## LuGaO3 (C2/m)
r²SCAN results
remark: doubtful
orientationally averaged effective hole mass (harmonic average): 1.367 m₀

## tetragonal barium strontium tin oxide (Ba2SrSn2O7) (I4/mmm), external pressure of 5 GPa
MS-PBEl results
remark: doubtful
orientationally averaged effective hole mass (harmonic average): 2.847 m₀

## Y3AsS3 (Cm), on the lattice of In3AsS3
r²SCAN results
remark: doubtful
orientationally averaged effective hole mass (harmonic average): 1.607 m₀

## InSiGe2C3N (Pm), on the lattice of GaSiGe2C3N
r²SCAN results
orientationally averaged effective hole mass (harmonic average): 0.576 m₀

## orthorhombic bismuth niobium oxide (BiNbO4) (Cmcm)
PBEsol results
remark: doubtful
orientationally averaged effective hole mass (harmonic average): 2.938 m₀

## C7H3ClN2O2 (P-1), at 6 GPa
r2SCAN+D3(BJ)-ATM results
remark: doubtful
orientationally averaged effective hole mass (harmonic average): 3.278 m₀

## trigonal GaBN2 (P3m1), -1% isotropic strain within the (0001) plane
WC results
orientationally averaged effective hole mass (harmonic average): 0.716 m₀

## trigonal potassium platinum fluoride (K2PtF6) (P-3m1)
rev-vdW-DF2 results
remark: doubtful
orientationally averaged effective hole mass (harmonic average): 5.507 m₀